DFT results

MoMnFeGa (P-43m) was studied in PBEsol, where its volume equals 12 Å³/atom. Measurements on unstrained HgS (zinc blende, F-43m) find an electron mass of 0.05 m_e. cinnabar (HgS) (P3221) (+3% shear strain between [1-100] and [11-20]) was studied in MS0, where its mean electron mass equals 0.72 m_e. Within LDA, C10H8N2S2 (P2_1/c) (remark: doubtful: it includes the strain energy of another functional's geometry) is found to have an energy of formation of -0.1 eV/atom. Cu5Hg (Cmmm) was studied in r2SCAN, where its density of states within about 0.2 eV of the Fermi level equals 0.281 states/eV per atom, its shear modulus (Hill average) equals 40.34 GPa, its Young's modulus (Hill average) equals 110.5 GPa, its Poisson's ratio (Hill average) equals 0.369, its longitudinal speed of sound in a polycrystal equals 4.199 km/s and its transverse speed of sound in a polycrystal equals 1.913 km/s. Within PET-MAD-S 1.6 (machine-learned potential), VNb6Au (Amm2) (remark: without LO-TO splitting) is found to have a top optical phonon of 232 cm-1. Within GFN1-xTB (tight binding), SnSi5 (C222) is found to have a bulk modulus of 80 GPa. Within HSE06, Sc6Zr3SO2 (C2/m) is found to have a volume of 19 Å³/atom. MgCd8 (I4/mmm) was studied in PET-OMAD-S (machine-learned potential), where its elastic constant C11 equals 64.93 GPa, its elastic constant C12 equals 69.36 GPa, its elastic constant C13 equals 44.51 GPa, its elastic constant C33 equals 86.73 GPa and its elastic constant C44 equals -0.14 GPa. CdIrSn2 (Cmcm) was studied in PET-OMat-S (machine-learned potential), where its volume equals 22 Å³/atom. BaPbTa2S6 (P4/mmm) was studied in PBEsol, where its lowest optical phonon at the zone centre (negative if imaginary) equals -74.13 cm⁻¹. Within PET-OMAD-S (machine-learned potential), Sn4C2TeSe (P-6m2) is found to have a volume of 20 Å³/atom. La2ZrN2Se2 (I4/mmm) was studied in PET-OMat-S+D3(BJ) (machine-learned potential), where its elastic constant C44 equals 38.17 GPa, its Poisson's ratio (Hill average) equals 0.258, its longitudinal speed of sound in a polycrystal equals 5.292 km/s, its transverse speed of sound in a polycrystal equals 3.021 km/s and its elastic Debye temperature equals 369.5 K. Within SCAN, Pb3SnTi2O9 (P4/mmm) (at 1.5 GPa) (remark: doubtful) is found to have a hole mass (harmonic mean over directions) of 0.498 m_e. PbMgS2 (P3m1) (at 2 GPa) was studied in PET-MAD-S 1.6 (machine-learned potential), where its volume equals 27 Å³/atom. LaYO3 (R3) was studied in PBEsol (remark: doubtful: a label or description may not fit the structure that was computed), where its energy relative to the R-3 order with 61% unlike pairs equals 0.415 meV/atom. Within WC, BaMg2Ag4 (I4/mmm) is found to have a reflectance at 589 nm of 70.26 %, a refractive index at 589 nm of 1.386, an extinction coefficient at 589 nm of 3.599, a refractive index at 193 nm of 0.872 and an extinction coefficient at 193 nm of 1.323.